Computed values

At the r2SCAN+rVV10+SOC level, rhombohedral LiSc$_{2}$BiO$_{6}$ in R3 (-0.75% biaxial strain in the (0001) plane) (remark: doubtful) shows a hole effective mass (harmonic mean over directions) of 1.896 m₀.

At the DFT (r2SCAN) level, tetragonal YPt$_{2}$Ge$_{2}$ in P4/nmm shows an average volume per atom of 18.4 A^3/atom.

At the DFT (r2SCAN) level, Rb2TaNbO6 in Imm2 (+2.25% shear strain between [010] and [100]) (remark: doubtful) shows a hole effective mass (harmonic mean over directions) of 1.655 m₀.

According to DFT-PBEsol, orthorhombic Ti$_{3}$ZrC$_{3}$ in Cmcm has a lowest zone-centre optic mode frequency (negative when imaginary) of 162.6 cm^-1.

According to r2SCAN+D3(BJ), monoclinic GaSb$_{3}$S$_{3}$Te$_{3}$ in Pm (-1.5% uniaxial strain along [010], other dimensions held) has a mean nearest-neighbour distance of 2.678 Å, a shortest center-to-vertex distance in the Te coordination polyhedron of 2.671 Å and a longest Te–X distance (X = first-shell neighbor) of 3.469 Å.

At the DFT-PBEsol level, trigonal Hg$_{2}$Zn$_{6}$S$_{7}$Se in P3m1 shows a hole effective mass (harmonic mean over directions) of 0.433 m₀.

According to DFT (r2SCAN), SnSi8C in R3m has a B$_{0}$ of 92 GPa.

At the DFT (r2SCAN) level, tetragonal Ru$_{2}$Co$_{11}$NiZn$_{2}$ in I4/mmm shows a net magnetic moment μ of 1.44 Bohr magnetons per atom.

At the RPA@PBEsol level, hexagonal Cd$_{2}$WMoN$_{4}$ in P$\bar{6}$m2 (remark: doubtful: it includes the strain energy of another functional's geometry) shows a formation energy from the elements of -0.05 eV atom⁻¹.

According to DFT (r2SCAN), cubic TiOsFeAl in F$\bar{4}$3m (+3.6% biaxial strain in the (001) plane) (remark: doubtful: the cells may be in different spin or electronic states, so their differences needn't come from the stated change) has a net magnetic moment μ of 0.40 Bohr magnetons per atom.

At the optB88-vdW level, orthorhombic Tl$_{2}$Ga$_{2}$SeTe$_{3}$ in Fmm2 shows an electron effective mass m* of 0.37 m₀.

According to DFT-PBEsol, orthorhombic La$_{2}$FePdGe$_{4}$ in Amm2 (spins alternating (100) planes) has an average volume per atom of 19.8 A^3/atom.

According to WC, BaSrZn2 in R3m has a lowest zone-centre optic mode frequency (negative when imaginary) of 63.32 cm^-1.

At the r2SCAN-L level, β-TiPt shows a formation energy from the elements of -0.76 eV atom⁻¹.

According to DFT (r2SCAN), tetragonal Nb$_{5}$Se$_{4}$ in I4/m (-0.75% uniaxial strain along [100]) has an average volume per atom of 18.9 A^3/atom.

At the DFT (LDA) level, orthorhombic RbTlLi$_{2}$Cd$_{2}$Te$_{4}$ in C222 shows an electron effective mass m* of 0.34 m₀.

At the hybrid DFT (HSE06) level, Co3Pt4Cu5 in P3m1 (-1.5% uniaxial strain along [11-20]) shows an electronic DOS in a window of about ±0.4 eV centered on the Fermi energy of 0.341 states/eV per atom, a degree of spin polarisation around E$_{F}$ of -8.99 % and a maximum atom-resolved spin moment of 2.316 μB.

At the DFT-PBEsol level, trigonal Mg$_{3}$HgZn$_{4}$S$_{8}$ in P3m1 shows an average volume per atom of 21.2 A^3/atom.

According to DFT-PBEsol, La2FeO4 in I4/mmm has an electronic DOS in a window of about ±0.4 eV centered on the Fermi energy of 0.338 states/eV per atom, a degree of spin polarisation around E$_{F}$ of -51.65 % and a maximum atom-resolved spin moment of 2.474 μB.

According to DFT (r2SCAN), tetragonal VAu$_{3}$ in I4/mmm (remark: not the ground state) has a mass per unit volume of 15.73 g cm⁻³, a mean nearest-neighbour distance of 2.864 Å, a lattice constant a of 4.134 Å, a unit-cell parameter c of 7.927 Å and a ⟨d⟩ from the Au site to its 12 NNs of 2.883 Å.

At the rev-vdW-DF2 level, monoclinic SnS$_{2}$O$_{8}$ in C2/m (at 2 GPa) shows a computed minimum direct energy gap of 2.861 eV.

At the DFT-PBEsol level, Li3MgV2Pd18 in I4mm shows an electronic DOS in a window of about ±0.4 eV centered on the Fermi energy of 0.942 states/eV per atom and a maximum atom-resolved spin moment of 0.363 μB.

At the DFT-PBEsol level, ε-Co in P4$_{1}$32 (-1.5% biaxial strain in the (110) plane) shows an electronic DOS in a window of about ±0.4 eV centered on the Fermi energy of 1.044 states/eV per atom, a degree of spin polarisation around E$_{F}$ of -62.38 %, a maximum atom-resolved spin moment of 1.705 μB, a ΔE vs. the undeformed cell of 6.229 meV atom⁻¹ and a mean biaxial stress (tension positive) of -6.459 GPa. When unstrained Co (phase not stated) is measured, the ordered moment is 1.71 μB (for Co, spin moment, 3d plus 4s, neutron diffraction).

According to PBE0, tetragonal RbMg$_{4}$Sb$_{3}$ in P4/mmm has an average volume per atom of 31.3 A^3/atom.